First-principles data

r2SCAN run on monoclinic Ni3AlZn2Ga in No. 12, -0.8% (010) biaxial strain finished: longest Zn–neighbour distance in the first coordination sphere = 2.450 Å, (010) out-of-plane strain = 0.574 %
rSCAN run on hexagonal Pt2Ge3 in No. 194 finished: electronic density of states near the Fermi level (within about 0.2 eV) = 0.347 states/eV per atom
r2SCAN run on monoclinic CoIn in No. 12 finished: volume per atom = 17 Å³ per atom
HSE06 run on Cs2InSb in P21/m, -1% uniaxial strain along [010] finished: calculated energy band gap = 0.8 eV
MACE-MPA-0 (machine-learned potential) run on orthorhombic TiV2Ga3 in No. 65 finished: volume per atom = 15 Å³ per atom
r2SCAN run on monoclinic InGa3Al4N2As6 in No. 8, in the unit cell of InGa3Al4N2P6 finished: electronic density of states near the Fermi level (within about 0.4 eV) = 0.063 states/eV per atom
PBEsol run on RuPdNi2B2 in Fmm2, -2.4% biaxial strain in the (010) plane (remark: doubtful: the average over energy may be far from the value at the Fermi level itself, and can even change the other way) finished: electronic density of states near the Fermi level (within about 0.2 eV) = 0.424 states/eV per atom
SOGGA run on orthorhombic Ge3Sn2SeTe4 in No. 44, ε_biax = +3% in the (001) plane, all other strains zero finished: E_strain = 17.37 meV atom⁻¹, mean in-plane normal stress in the tension-positive convention = 3.327 GPa
HSE06 run on orthorhombic Cr2WCo5 in No. 65 (remark: doubtful: the cell isn't fully relaxed) finished: magnetic moment per atom = 1.7 μB per atom
r2SCAN run on CdRhSi2 in P4/nmm finished: volume per atom = 16 Å³ per atom
EAM (force field) run on Au7Ni2 in P-31m finished: volume per atom = 16 Å³ per atom
r2SCAN run on Ba4AgYO6 in Cmcm, at 20 GPa finished: hole effective mass mh* harmonically averaged over directions = 0.651 m0
HSE06 run on tetragonal Ni5InP in No. 123 finished: calculated energy band gap = 0.0 eV
PBEsol run on rhombohedral HgMg4Se2Te3 in No. 160, uniaxial strain ε = -0.8% along [11-20] finished: hole effective mass mh* harmonically averaged over directions = 0.234 m0, E_strain = 0.240 meV atom⁻¹, σ_uniaxial (tensile > 0) = -0.308 GPa
vdW-DF-cx run on orthorhombic SrPd2In in No. 51, +2% (001) biaxial strain finished: electronic density of states near the Fermi level (within about 0.2 eV) = 0.409 states/eV per atom
PBE+U run on triclinic InFeTiO5 in No. 2 finished: magnetic moment per atom = 0.0 μB per atom